Simulation summary

With hybrid DFT (HSE06), we obtain for LuBO3 (space group C2/c) a calculated minimum vertical gap between the valence and conduction bands of 7.41 eV.
With hybrid DFT (HSE06), we obtain for Se$_2$Sn$_3$Te (space group Pnma, no. 62) a calculated minimum vertical gap between the valence and conduction bands of 0.84 eV.
With DFT (r2SCAN), we obtain for AsC$_6$Sc (space group P6$_3$mc, no. 186) a calculated minimum vertical gap between the valence and conduction bands of 2.47 eV.
With hybrid DFT (HSE06), we obtain for Tl4OsO5 (space group I4) a calculated minimum vertical gap between the valence and conduction bands of 1.36 eV.
Calculations on AgAl$_3$Sb$_2$Te$_2$ (space group P-4m2, no. 115) with hybrid DFT (HSE06) yield a calculated minimum vertical gap between the valence and conduction bands of 1.61 eV.
Calculations on Al$_2$Ge$_3$Os$_2$Ru (space group P-4n2, no. 118) with hybrid DFT (HSE06) yield a calculated minimum vertical gap between the valence and conduction bands of 1.07 eV, a D$_{calc}$ of 10.67 g/cc and an energy above the lowest-energy combination of other phases of 40 meV/atom.
Calculations on BaO$_3$ (space group Aea2, no. 41) with DFT (r2SCAN) yield a calculated minimum vertical gap between the valence and conduction bands of 2.99 eV.
With HSE06+D3, we obtain for ZrAt2 (space group P63/mmc) a calculated minimum vertical gap between the valence and conduction bands of 1.28 eV, a D$_{calc}$ of 9.24 g/cc and an energy above the lowest-energy combination of other phases of 21 meV/atom.